F-terminated m-HfO2(-111) (18.3 F nm⁻²), ligand transfer F* + SiBr4 → Br* + SiFBr3, which hands Br to a top Hf atom (originally bonded to 5 F and 3 O), 1.31 nm² surface cell | r2SCAN+rVV10 (remark: the product has a lower form; the starting site has a lower form; the surface is metastable, as it has a lower form) | equilibrium length of the newly formed Br-Hf bond in the optimized product structure: 2.57 Å